* rhombohedral bismuth(III) selenide, As-for-Se substitution, 6c Wyckoff site, 3 Bi neighbors, mean distance 2.85 Å: r2SCAN+rVV10 d_min(As–Se), q = +5 2.40 Å, magnitude of the As displacement from its lattice site for defect charge +5 1.62 Å